the reaction TiCpCl2* → TiCpCl* + Cl* on Si-terminated TiSi(210) (axes b < c < a) by rev-vdW-DF2 → d(Ti–Cl) at the transition state for the bond being cleaved 3.73 Å, magnitude of the TS imaginary frequency with the slab atoms held fixed 32 cm⁻¹, net Bader charge on the adsorbate in the activated complex -0.50 e, ΔZPE‡ (forward) -0.02 eV